Calculated properties

Si-for-C substitution in the near-interface region of SiO$_2$ on polar-oriented 4H-SiC, SiO$_2$ on C-face 4H-SiC(000$\bar{1}$), interface 2, 5.8 Å deep in the 4H-SiC, site with 4 Si neighbours by HSE06 (remark: one site in one model; this method missed its lab check) → E$_{opt}$(+1 → 0) above E$_V$ of 4H-SiC 0.70 eV, lattice relaxation energy following the vertical +1 → 0 transition 0.38 eV, E$_{opt}$(0 → +1) above E$_V$ of 4H-SiC 0.04 eV, lattice relaxation energy following the vertical 0 → +1 transition 0.29 eV, ΔQ = (Σ m$_i$ ΔR_i²)^½ between charge states +1 and 0 0.9 amu^½ Å